When the (010) facet of AlNbO₄ (aluminium niobate) (Pnc2) (d_slab = 11.5 Å) is calculated with LDA (remark: doubtful: it includes the strain energy of another functional's geometry), the surface formation energy is 2.28 J m-2.